Simulation summary

When a surface Ni atom (bonded to H and 4 Si, and to Al of the adsorbate; 0.2 Å above the adsorbate-free surface's top heavy atom) beside intact adsorbed AlH3(NMe3) on bare NiSi (010) substrate (Pnma axes, b < a, c) (at a coverage of 0.89/nm²) is calculated with PBEsol ΔSCF on r2SCAN+rVV10 geometries (remark: its lab check passed, but had no case like this; the thin slab distorts; the surface is metastable, as it has a lower form; at best metastable, as a reacted form is lower), the E_B(Ni 2p3/2) − E_B(substrate Ni 2p3/2) is -0.27 eV.